Calculated properties

When AlMo2TiC2 MAX phase is calculated with r2SCAN meta-GGA, the calculated density is 6.67 g/cm^3, the energy above the lowest-energy combination of other phases is 5 meV per atom, the atomization energy per atom is 6.31 eV/atom and the density of states at the Fermi level is 0.48 per eV per atom. We ran HSE06 hybrid DFT on Zn4Se3S in R3m and found that its calculated minimum direct band gap is 2.48 eV and its calculated energy gap including spin-orbit interaction is 2.34 eV. When Bi2SbTe3 in No. 164 is calculated with HSE06 hybrid DFT, the calculated Eg is 0.0 eV. When Ti3ZnC2 in P63/mmc (element: Zn, at: M) is calculated with r2SCAN, harmonic, the one-dimensional root-mean-square displacement of zinc at 0 K from r2SCAN is 0.0545 Å and the one-dimensional root-mean-square displacement of zinc at 298 K from r2SCAN is 0.130 Å. When Ba3B2S6 in No. 15 is calculated with HSE06 hybrid DFT, the calculated Eg is 3.1 eV. We ran r2SCAN meta-GGA on ZnMgS2 in No. 33 (temperature: 300) and found that its lattice thermal conductivity along the most conductive direction at 300 K (BTE, r2SCAN) is 13.69 W/mK, its directionally averaged lattice thermal conductivity κl at 300 K for a monoisotopic composition (Peierls–Boltzmann equation, r2SCAN) is 13.00 W/mK, its proportion of heat-carrying phonon scattering due to four-phonon interactions in an r2SCAN BTE calculation at 300 K is 8.5 %, its κ-weighted median phonon MFP (r2SCAN, BTE, 300 K) is 178.8 nm, its aa component of the lattice thermal conductivity tensor at 300 K (BTE with r2SCAN force constants) is 11.73 W/mK and its κL along b at 300 K (r2SCAN, phonon BTE) is 12.34 W/mK. We ran r2SCAN meta-GGA on PtAu3Ga2 in Cmc21 and found that its r2SCAN logarithmically averaged phonon energy ħω_log is 6.0 meV, its defect-free London length λL with the r2SCAN functional is 49 nm, its intrinsic coherence length ξ0 from r²SCAN is 684 nm and its λ⟨ω²⟩ (r2SCAN) is 56 meV². We ran r2SCAN+rVV10 on Sr2Pd3Bi5 in Cmc21 and found that its E_form is -0.6 eV/atom. We ran r2SCAN meta-GGA on C14 Laves phase Cu3Mg2Si and found that its B0 is 110 GPa. We ran r2SCAN meta-GGA on Re2Lu in No. 194 and found that its magnetic moment is 0.0 μB/atom. We ran r2SCAN+rVV10 on Bi4Tl7Rb3 in No. 12 and found that its E_form is -0.2 eV/atom. When CuSrF4 in No. 140 is calculated with r2SCAN+U, the calculated density is 4.45 g/cm^3 and the energy above the lowest-energy combination of other phases is -9 meV per atom. We ran r2SCAN meta-GGA on FeSb2O6 in No. 136 and found that its calculated Eg is 0.0 eV. When TiFe2O5 in No. 63 is calculated with HSE06 hybrid DFT, the ω_max(Γ) in HSE06 without LO-TO splitting is 801 cm-1, the dS/dΩ of the strongest Raman line with ω > 50 cm⁻¹ (HSE06) is 343.2 10⁻⁹ per cm and steradian, the HSE06-calculated total Raman efficiency S_tot for shifts above 50 cm⁻¹ without LO lines is 2032.8 10⁻⁹ per cm and steradian and the fraction of the total integrated Raman intensity in the strongest peak (HSE06) is 17 %. When AlZn2NaS4 in No. 31 is calculated with DD-r2SCANH with spin-orbit coupling, the calculated Eg is 4.7 eV. We ran r2SCAN+rVV10 on Zr3GeSi in No. 65 and found that its calculated density is 6.56 g/cm^3, its energy above the lowest-energy combination of other phases is 1 meV per atom, its atomization energy per atom is 6.30 eV/atom and its density of states at the Fermi level is 0.77 per eV per atom.